Calculated properties

formula & symmetry & functional & magnetic moment per atom [μB/atom] \\
\hline
NaB2AsO6 & Pna21 & DFT (r2SCAN) & 0.00 \\
potassium zinc oxide (K2Zn3O4) & C2/c & r2SCAN+rVV10 & 0.00 \\